Calculated properties

Within r²SCAN, ordered In0.375Ga0.625Sb0.625As0.375 (Pmm2, orthorhombic) is found to have a R at 589 nm of 40.56 %, a n(589 nm) of 4.140, an optical extinction coefficient at a wavelength of 589 nm of 1.201 and an optical extinction coefficient at a wavelength of 193 nm of 2.372.
Within r²SCAN, AuSi4 (Ccce, orthorhombic) is found to have a heat of formation of 0.39 eV/atom.
Within r²SCAN, PbSnTe2 (P21/m) is found to have a calculated E_g^dir of 0.488 eV.
Within WC, rhombohedral Bi (R-3m) (+2% biaxial strain in the (10-10) plane) is found to have a D(E) averaged from about 0.2 eV below to about 0.2 eV above E_F of 0.138 states/eV per atom, a strain energy of 4.874 meV per atom and a mean biaxial stress (tension positive) of 1.060 GPa.